Q: What does DFT-HSE06 give for a neutral C vacancy (site 2 of 3) in NbSi4C5 (I-4m2) (50-atom cell, from the pure elements) (remark: doubtful: it includes the strain energy of another functional's geometry)?
A: The defect formation enthalpy ΔHf is 4.32 eV.

Q: What does DFT-PBEsol give for the (101) surface of PrZnSbO (P4/nmm) (3.7 Å film)?
A: The surface formation energy is 0.64 J/m2.